DFT results

rhombohedral La₂MnGaO₆ (No. 148) by CHGNet 0.3.0 (machine-learned potential) (remark: doubtful: the cell and its end members may not have kept one structure) => energy of mixing ΔE_mix (reference states: LaGaO₃ and LaMnO₃, both in space group R-3c) 10.64 meV per atom